First-principles data

With hybrid DFT (HSE06), we obtain for In$_\text{Ga}$-Ca$_\text{Ga}$ in monoclinic Ga$_{2}$O$_{3}$ (charge +1, spin 1, on the Ga site with 6 O at a mean 2.00 Å and the Ga site with 6 O at a mean 2.00 Å, about C1 symmetry) a net unpaired spin on all calcium atoms combined of 0.00 electrons, a net unpaired spin on all gallium atoms combined of -0.03 electrons, a net unpaired spin on all indium atoms combined of 0.00 electrons and a net unpaired spin on all oxygen atoms combined of 2.03 electrons.